SiMe2(NMe2)2 adsorbed on amorphous SiO2 with 4.1 F per nm², undissociated, 0.69 molecules/nm² by r2SCAN+rVV10 (remark: one small patch, and a learned potential made the glass; the surface is metastable, as it has a lower form) -> min. nonbonded d(H···O), H in adsorbate, O in surface 2.54 Å, maximum change in Si–N bond length upon adsorption 0.013 Å